Simulation summary

sodium hafnium zirconium oxide (NaHf2ZrO6) in Cm | SevenNet-0 (machine-learned potential) | heat of formation -3.08 eV per atom
Co-Ni-Cu compound Co3Ni3Cu4 in P3m1 | r2SCAN meta-GGA | heat of formation 0.02 eV per atom
palladium platinum sulfide (Pd3PtS8) in C2/m | r2SCAN meta-GGA | heat of formation -0.25 eV per atom
barium strontium rhenium oxide (Ba2SrReO6) in I4/m | DFT (PBEsol) | heat of formation -2.55 eV per atom